Simulation summary

Zr (No. 194), Ti substituting for Zr at an ⟨a⟩-type edge dislocation on the prismatic plane, Burgers vector 1/3⟨11-20⟩, line along [0001], glide plane (1-100), one defect per 10.2 Å of line by DFT (PBEsol) (remark: the same calculation in r2SCAN missed its lab check in other metals) → binding energy to the dislocation (positive if they attract) 0.17 eV
O vacancy near the SiO₂/4H-SiC interface on the polar basal-plane faces, 3.1 Å into the amorphous SiO2 from interface 1, the Si face, (0001), of 4H-SiC against SiO2 by DFT (r2SCAN) (remark: one site in one model; shallow levels aren't counted) → stable charge with the Fermi level at the VBM of 4H-SiC 2 e, stable charge with the Fermi level at the CBM of 4H-SiC 0.00 e